First-principles data

At the r2SCAN ΔSCF on r2SCAN+rVV10 geometries level, a surface Zn atom (bonded to O and 2 F, and to Cl of the adsorbate; 0.1 Å below the adsorbate-free surface's top heavy atom) beside reacted TaCl5 (split into Cl4Ta (on F, O and Zn) and Cl (on Zn)) on wurtzite ZnO(10-10) bearing 11.9 F per nm² after fluorination (adsorbate coverage of 0.75 per nm²) (remark: its lab check passed, but had no case like this; the surface is metastable, as it has a lower form; its calibration, in a metal, may not carry over; other products may be lower) shows a Zn 2p3/2 binding energy (referenced to the vacuum level of the adsorbate-free surface, calibrated to one measured line) of 1029.08 eV.